{"formula": "Ba2AgReO6", "sg": "I4/m", "xc": "r²SCAN", "volume [Å3/atom]": 15.0}
{"formula": "Tl7Pb15Bi5O", "sg": "R3m", "xc": "r2SCAN+rVV10", "volume [Å3/atom]": 29.8}
{"formula": "Na17BaMg18RhBi17", "sg": "Cm", "xc": "r2SCAN+rVV10", "volume [Å3/atom]": 28.4}
{"formula": "trirutile Al2O6Te", "xc": "r²SCAN", "volume [Å3/atom]": 9.6}
{"formula": "O3TeZr2", "sg": "P2_1/c", "xc": "r2SCAN+rVV10", "volume [Å3/atom]": 15.8}
{"formula": "Al2Ba6Ga10O25", "sg": "C2", "xc": "r²SCAN", "volume [Å3/atom]": 15.5}
{"formula": "Bi3La12PdSe8", "sg": "C2/m", "xc": "r2SCAN+rVV10", "volume [Å3/atom]": 30.1}
{"formula": "GeO3Zn", "sg": "C2/c", "xc": "r²SCAN", "volume [Å3/atom]": 10.4}
{"formula": "BF5Ni", "sg": "P4/n", "xc": "r2SCAN+U", "volume [Å3/atom]": 10.8}
{"formula": "Cs3GdO6Sc2", "sg": "P6_3/mcm", "xc": "r2SCANh", "volume [Å3/atom]": 17.0}
{"formula": "GdO28Si8Y7", "sg": "P1", "xc": "r²SCAN", "volume [Å3/atom]": 12.8}
{"formula": "Cs2CaBeCl6", "sg": "Fm-3m", "xc": "r²SCAN", "volume [Å3/atom]": 26.2}
{"formula": "As2Bi4Se3", "sg": "P-3m1", "xc": "r2SCAN+rVV10", "volume [Å3/atom]": 28.1}
{"formula": "Se8ThY6", "sg": "Fm-3m", "xc": "r²SCAN", "volume [Å3/atom]": 25.4}
{"formula": "GeLa3Te2", "sg": "I4/mmm", "xc": "r2SCAN+rVV10", "volume [Å3/atom]": 32.9}
{"formula": "NaS2Sc", "sg": "R-3m", "xc": "r2SCAN+rVV10", "volume [Å3/atom]": 19.8}
{"formula": "HfO6Sn2", "sg": "Cmmm", "xc": "r²SCAN", "volume [Å3/atom]": 12.3}
{"formula": "MoTc2V", "sg": "Fm-3m", "xc": "r²SCAN", "volume [Å3/atom]": 14.3}
{"formula": "As2Ga8In4O23", "sg": "P321", "xc": "r2SCAN+rVV10", "volume [Å3/atom]": 11.2}
{"formula": "AsCu3Pd", "sg": "P2_1/m", "xc": "r²SCAN", "volume [Å3/atom]": 13.3}
{"formula": "O8P2ZnZr", "sg": "I-4m2", "xc": "r²SCAN", "volume [Å3/atom]": 10.5}
{"formula": "Cd2Cu2O5", "sg": "P4_2/m", "xc": "r²SCAN", "volume [Å3/atom]": 11.7}
{"formula": "AlHfO6Ta", "sg": "P4_2nm", "xc": "HSE", "volume [Å3/atom]": 11.0}
{"formula": "N2PtTh2", "sg": "P-3m1", "xc": "r²SCAN", "volume [Å3/atom]": 19.7}